Calculated properties

Al2B4N3P3 (Cm), -2% biaxial strain in the (001) plane / PBE+D3(BJ) / longest center-to-vertex distance in the P coordination polyhedron 1.875 angstrom / relative change in the (001) interplanar spacing 0.628 %
Ga2AsP (Cm), +1% uniaxial strain along [001] / DFT (PBEsol) / longest center-to-vertex distance in the P coordination polyhedron 2.385 angstrom / mean lateral strain ε_lat -0.161 %
InGa4P5 (Imm2) / DFT (PBE) / longest center-to-vertex distance in the P coordination polyhedron 2.559 angstrom
In4GaAlP6 (Pm), +3% uniaxial strain along [100] / DFT (PBE) / longest center-to-vertex distance in the P coordination polyhedron 2.624 angstrom / mean lateral strain ε_lat -0.737 %